formula	space group	case	method	remark	result
Cd-doped GaAs (F-43m, 6.25% of Ga sites substituted, 1.4×10²¹ cm⁻³)	-	periodic array of neutral dopants, at the undoped r2SCAN lattice, no spin-orbit coupling	TASK on r2SCAN geometries	not checked against measurements	carrier group velocity at the Fermi surface divided by that of the pristine host band, corrected for the array's zone folding 0.95; band-unfolding weight on the Fermi surface 76 %; Cd band character at E$_{F}$ 6.1 %; projection of the pristine host band onto the atom the dopant replaces, at the Fermi surface 1.7 %
WC	P$\bar{6}$m2	Ni$_{C}$, rich limits set by the pure elements or spontaneous vacancies, ignoring other compounds	r²SCAN	not checked against measurements	defect formation energy of dissolved Ni, W-rich chemical potentials, bulk Ni reference 5.22 eV; defect formation energy of dissolved Ni, C-rich chemical potentials, bulk Ni reference 5.68 eV
amorphous SiBCN with 8% H (modelled as Si28B24N54C8H10)	-	reaction B-C + H2O → B-OH + H-C of one molecule with one B-C bond, at one 1.6 Å bond picked as typical, with the attacked B bonded to 2 N and 1 C, and the leaving C to 4 B at angles of 108°, 118° and 119° to the bond	r2SCAN on r2SCAN+rVV10 geometries	the same calculation in r2SCAN+rVV10 missed its lab check on reaction energies; the glass is a bond-switching model; this glass's gap and easiest reactions may be those of defects	product-state energy with the free molecule plus empty glass as the zero of energy (negative = more stable) 0.56 eV
amorphous InGaZnO4 of low density (4.75 g/cm³)	-	Ga atom (bonded to 5 O; to 4 O without the defect; 3.26 Å from the defect) at an O vacancy (charge +2; the missing O was bonded to 2 In and 1 Zn; nearest metals In at 2.5 Å, Zn at 2.6 Å, In at 2.7 Å, Ga at 3.3 Å and Ga at 3.6 Å)	HSE06 on r2SCAN geometries	such values missed their lab check; a learned potential made the glass; the structure isn't a minimum in HSE06; includes a lasting rearrangement of the glass	⁷¹Ga quadrupolar coupling constant C_Q -10.6 MHz
OH-terminated amorphous SiO$_{2}$ (4.1 OH nm⁻²)	-	reaction [C4H9O3P]H* + Hf(MeCp)2Me(OMe) → [C4H9O3P]Hf(MeCp)2(OMe)* + CH4 (Hf(MeCp)2Me(OMe) = methoxo(methyl)bis(methylcyclopentadienyl)hafnium) at a full inhibitor layer of butylphosphonic acid (bound by BuPO3H2 + OH* → PC4H10O3* + H2O; 3.4 per nm²), less one molecule per cell,, 1.45 nm² cell	rev-vdW-DF2//r2SCAN+rVV10	not checked against measurements; from a constrained structure, not a true saddle; one patch of a glass that a learned potential made; the slab has a lower form; the true top may be higher	transition-state level, with the zero of energy at the separated reactants -0.09 eV; activation barrier relative to the adsorbed state 0.75 eV
electron-impact polar dissociation of V(NH$_{2}$) gas to NH$_{2}$⁻ + V⁺	-	-	B2GP-PLYP-D3(BJ)//ωB97X-D3(BJ)	not checked against measurements	thermochemical onset at 0 K 9.27 eV
gas-phase dissociative ionization e⁻ + Mo(MeCp)(CO)2 → Mo(MeCp)(CO) + CO⁺ + 2 e⁻	-	-	PBE0-D3(BJ)//ωB97X-D3(BJ)	not checked against measurements; a ground state's spin is unsure	thermochemical onset at 0 K 16.20 eV
Ti(cyclo[CCHCHCHCH]) adsorbed on Al-terminated γ-TiAl(110)	-	-	rev-vdW-DF2	this method missed its lab check	formation energy, ΔE$_{form}$, using solid Ti, CH$_{4}$ gas and H$_{2}$ gas as references 4.63 eV
bare TiN(100)	-	MoO2Cl2 adsorbed on a full inhibitor layer of 1-hexyne (bound by BuCCH → C6H9* + ½ H2; 5.6 per nm²), less one molecule per cell,, 1.78 nm² cell	transition-state theory on optB88-vdW//r2SCAN+rVV10	not checked against measurements; it binds more strongly between the inhibitors; with estimated vibrations	Arrhenius desorption activation energy of the intact molecule at 400 °C 0.64 eV; log10 of the rate coefficient for molecular desorption in s⁻¹ at 250 °C 10.3; log10 of the rate coefficient for molecular desorption in s⁻¹ at 400 °C 11.7; log10 of the rate coefficient for molecular desorption in s⁻¹ at 550 °C 12.5
OH-terminated amorphous Al$_{2}$O$_{3}$ (7.2 OH nm⁻²)	-	reaction [C4H10O3Si]H* + MoO2Cl2 → [C4H10O3Si]MoO2Cl* + HCl at a full inhibitor layer of butyltrihydroxysilane (bound by Si(nBu)(OH)3 + OH* → SiC4H11O3* + H2O; 3.6 per nm²), 1.11 nm² cell, gas at 10 Pa	transition-state theory on ωB97M-V//r2SCAN+rVV10	not checked against measurements; an unconfirmed saddle; one patch of a glass that a learned potential made; the slab has a lower form; with estimated vibrations	log₁₀ of the net reaction rate per surface site (s⁻¹) at 250 °C, side reactions ignored 0.2; log₁₀ of the net reaction rate per surface site (s⁻¹) at 400 °C, side reactions ignored 0.1; log₁₀ of the net reaction rate per surface site (s⁻¹) at 550 °C, side reactions ignored 0.1
α-GaN	-	Co$_{i}$, in its lowest form at each charge	HSE	not checked against measurements	E(+/2+) - E$_{VBM}$ 1.11 eV; ∂(ε(+2/+1) − E$_{VBM}$)/∂P -11 meV/GPa; pressure coefficient of E$_{C}$ − ε(+2/+1) 49 meV/GPa
surface dissociation step O$_{2}$(ad) → 2 O(ad) on rhodium(111) with a pre-existing oxygen coverage of 6.0 atoms per nm²	-	1.01 nm² cell	harmonic transition-state theory on rev-vdW-DF2	this method missed its lab check on clean surfaces' barriers	log₁₀ of the forward rate constant k$_{f}$ (s⁻¹) at 200 °C 8.7; log₁₀ of the forward rate constant k$_{f}$ (s⁻¹) at 300 °C 9.5; log₁₀ of the forward rate constant k$_{f}$ (s⁻¹) at 400 °C 10.0; log10 of the reverse rate coefficient in s⁻¹ per surface site at 300 °C, for unit coverages of the reacting species -7.4
an isolated pair of neutral Na and Cr atoms	-	lowest electronic state found, head-on collision, by centre-of-mass energy	scalar-relativistic ωB97M-V	not checked against measurements	minimum interatomic separation R$_{min}$ in a collision at 1 eV 1.936 Å; minimum interatomic separation R$_{min}$ in a collision at 3 eV 1.713 Å; minimum interatomic separation R$_{min}$ in a collision at 10 eV 1.413 Å; minimum interatomic separation R$_{min}$ in a collision at 30 eV 1.151 Å; minimum interatomic separation R$_{min}$ in a collision at 100 eV 0.864 Å; minimum interatomic separation R$_{min}$ in a collision at 300 eV 0.609 Å
the reaction SiCl2F2* → SiClF2* + Cl* on Co/Si-terminated CoSi(100)	-	-	harmonic transition-state theory on r2SCAN+rVV10//rev-vdW-DF2	the same calculation in rev-vdW-DF2 missed its lab check on barriers; DFT didn't follow the whole path; the slab's lower magnetic state isn't used	log10 of the reverse rate coefficient in s⁻¹ per surface site at 300 °C, for unit coverages of the reacting species -0.1; base-10 logarithm of the reactive sticking coefficient at 300 °C -1.8
amorphous HfO2 with 6.7 OH per nm²	-	reaction O-H* + Hf(OtBu)4 → O-Hf(OtBu)3* + tBuOH (Hf(OtBu)4 = tetrakis(tert-butoxo)hafnium) at a full inhibitor layer of acetylacetone (enol) (bound by Hacac + OH* → C5H7O2* + H2O; 3.3 per nm²), less one molecule per cell,, 1.19 nm² cell	ωB97M-V//r2SCAN+rVV10	not checked against measurements; a surface atom is drawn up, over an unknown barrier; an unconfirmed saddle; one patch of a glass that a learned potential made	transition-state level, with the zero of energy at the separated reactants 0.99 eV; inhibitor-induced shift in transition-state energy (inhibited minus uninhibited surface, each at its best site) 3.12 eV
4H-SiC	-	Rh$_{Si}$, on the hexagonal site of Si, net spin 2 μB at charge -1 and 3 μB at charge -2	DD-r2SCAN	such barriers missed their lab check, and real ones can be far lower	classical thermal barrier for electron capture from the 1D configuration-coordinate model, starting charge state -1 0.13 eV; ΔE$_{b}$ for e⁻ capture (Marcus), initial charge state -1 0.14 eV
the gas-phase oxidative addition PtCl2(CO) + HI → PtHCl2I(CO)	-	-	ωB97M-V//ωB97X-D3(BJ)	-	quantum tunnelling correction factor at 100 °C from the Eckart model for the highest transition state 1; quantum tunnelling correction factor at 200 °C from the Eckart model for the highest transition state 1; quantum tunnelling correction factor at 300 °C from the Eckart model for the highest transition state 1; quantum tunnelling correction factor at 400 °C from the Eckart model for the highest transition state 1
amorphous InGaZnO_x (In/Ga/Zn molar ratio 1/3/2)	-	O atom (neighbours Ga at 1.83 Å (which has 4 O), Zn at 1.97 Å (3 O), In at 2.12 Å (5 O); H at 2.08 Å; 2.08 Å from the defect) at an O vacancy holding two H (charge +1; as two H on metals; the missing O was bonded to 1 In, 1 Ga and 2 Zn; nearest metals Ga at 1.7 Å, Zn at 1.9 Å, Zn at 2.3 Å, In at 2.8 Å and Zn at 3.5 Å)	HSE06 on r2SCAN geometries	a learned potential made the glass; this form is never the stable one in HSE06	s-orbital spin population in the atom's PAW sphere 0.013 electrons; on-site p spin magnetisation within the PAW radius 0.167 electrons
oxygen vacancy near the interface of (0001)-oriented GaN with Al$_{2}$O$_{3}$	-	1.1 Å into the amorphous Al2O3 from interface 2, the N face, (000-1), of GaN against Al2O3, at a site bonded to 3 Al	r²SCAN	one site in one model; shallow levels aren't counted; a nearby site is lower; a lower state of another sort isn't counted; the defect moves or rebonds away from this site; a lower structure may be missing	equilibrium charge state with E$_{F}$ = E$_{VBM}$ of GaN 2 e; charge state with the lowest formation energy for E$_{F}$ at the CBM of GaN 0.00 e
ScAl7N8	Cm	Be on Al's site, an ordered alloy, on the 2a site with 4 N neighbours at a mean 1.91 Å, in the growth that favours it most, with chemical potentials relative to the elements of -1.33 eV for Be and -2.23 eV for Al	r2SCAN with HSE06 band edges	the host itself is unstable; the chemical potentials are unsure; not checked against measurements	formation energy at the VBM for charge state +1 1.81 eV; formation energy at the VBM for charge state -1 3.82 eV; formation energy (E$_{F}$ = E$_{g}$/2) 1.15 eV
gas-phase dissociative ionization e⁻ + AlF3(thf) → AlF3⁺ + THF + 2 e⁻	-	thf: tetrahydrofuran	PBE0-D3(BJ)//ωB97X-D3(BJ)	not checked against measurements	thermochemical onset at 0 K 15.60 eV
one added water molecule (whole or as two hydroxyls) in amorphous Ga2O3	-	at a site beside a void where it rests at charge 0 as two hydroxyls, with O bonded to Ga at 1.93 Å, Ga at 2.07 Å, Ga at 2.23 Å, and O bonded to Ga at 1.98 Å, Ga at 2.05 Å	HSE06 (relaxed in HSE06)	a learned potential made the glass; not checked against measurements, and a related check on crystals missed; one site in one model	dissociation energy ΔE$_{diss}$ (intact molecule → two hydroxyls) -0.25 eV
clean Ru(0001) surface	-	one impact of a neutral 5 eV H atom, incident along the normal, aimed at a point 0.1 Å from the highest Ru atom, on a line that passes 0.10 Å from Ru at the top and 1.48 Å from Ru 2.0 Å below the top, slab at 0 K, at the moment of the greatest force on the projectile	PBEsol on r2SCAN geometries	not checked against measurements; one trajectory, not a mean; leaves out the loss to the electrons, which may be larger	potential energy relative to the slab at rest and the projectile at infinity 4.92 eV
aqueous cleavage of the Si-O bond of Si(CH3)3-OSiH3 (a cluster model of a low-k organosilicate) by H2O2 (keeping its O-O bond)	-	3 further explicit waters, etchant at 1 mol/L, associative path	PBE0-D3(BJ)/SMD//B3LYP-D4	this method missed its lab check	Gibbs energy of activation at 25 °C taken as the largest increase from the reactants or any preceding minimum 136.7 kJ/mol; lg(k/s⁻¹) per bond from Eyring theory at 25 °C and c(etchant) = 1 mol/L -11.2
HfSi	Pnma	(001) slab, outer planes as cut: Hf/Si/Si/Hf at depths of 0.0/0.1/1.2/1.3 Å, axes: 6.9 × 3.8 × 5.2 Å	RPBE//rev-vdW-DF2	not checked against measurements	vacuum work function 3.68 eV
zinc-blende InP	F$\bar{4}$3m	Si$_{i}$, charge +2, no free-carrier scattering, 1e20 defects/cm³	HSE06 (partly with r2SCAN force constants) + T-matrix and Boltzmann transport	the same calculation in r2SCAN missed its lab check on dopants that give free carriers; the defect's scattering is probably a little low	mean phonon-defect scattering rate τ⁻¹ at a frequency of 0.5 THz 0.0094 ns⁻¹; mean phonon-defect scattering rate τ⁻¹ at a frequency of 1 THz 0.57 ns⁻¹; mean phonon-defect scattering rate τ⁻¹ at a frequency of 1.5 THz 12 ns⁻¹; mean phonon-defect scattering rate τ⁻¹ at a frequency of 2 THz 63 ns⁻¹; mean phonon-defect scattering rate τ⁻¹ at a frequency of 3 THz 120 ns⁻¹
gas-phase reaction P(OMe)3 + H2O → P(OH)(OMe)2 + MeOH	-	-	ωB97M-V//PBE0-D3(BJ)	not checked against measurements	molar enthalpy of reaction, Δ_rH_m, at 298 K 6.2 kJ/mol; free energy change ΔG for the reaction at 298 K, 1 bar 2 kJ/mol; free energy change ΔG for the reaction at 500 K, 1 bar -2 kJ/mol; free energy change ΔG for the reaction at 700 K, 1 bar -6 kJ/mol
isolated neutral Sr–In atom pair	-	lowest electronic state found, head-on collision, by centre-of-mass energy	scalar-relativistic ωB97M-V	not checked against measurements	minimum interatomic separation R$_{min}$ in a collision at 1000 eV 0.688 Å; minimum interatomic separation R$_{min}$ in a collision at 3000 eV 0.4835 Å
Σ25 (430)[001] symmetric tilt grain boundary in diamond-cubic Ge	-	-	r²SCAN	from thin grains and few k-points, so it can be tenths of an eV off; may depend on the cell's size	highest occupied level minus bulk valence band maximum 0.08 eV; lowest unoccupied level relative to the bulk conduction band minimum -0.26 eV
diamond cubic Si	Fd-3m	interstitial Fe, charge 0, spin 1, about Td symmetry, nucleus: Si with 4 Si at 2.34 to 2.36 Å, 4.74 Å from the atom with the most spin, mean of 4 alike	DD-PBE0 on HSE06 geometries	the isotropic part lacks core polarization	Fermi-contact hyperfine coupling a for silicon-29 4.60 MHz; silicon-29 dipolar hyperfine coupling constant (A∥ − A$_{iso}$)/2 -0.38 MHz
cyclo[CH(SiI$_{3}$)CHCHCHCH] adsorbate on the Ru/Si-terminated (110) facet of RuSi (CsCl type)	-	-	detailed balance with unit sticking on optB88-vdW//rev-vdW-DF2	the same calculation in rev-vdW-DF2 missed its lab check on binding energies	log10 of the thermal desorption rate constant k$_{des}$ in s⁻¹ at 200 °C 4.1; log10 of the thermal desorption rate constant k$_{des}$ in s⁻¹ at 300 °C 6.8; log10 of the thermal desorption rate constant k$_{des}$ in s⁻¹ at 400 °C 8.7
IrAl$_{3}$	P6$_{3}$/mmc	-	RPBE	not checked against measurements; the lattice has imaginary phonons at 295 K in one or more functionals	(ρ₀λ)_a, constant mean free path 31.3 ×10⁻¹⁶ Ω m²; (ρ₀λ)_c, constant mean free path 17.2 ×10⁻¹⁶ Ω m²; directionally averaged resistivity–mean free path product, constant-λ approximation 24.6 ×10⁻¹⁶ Ω m²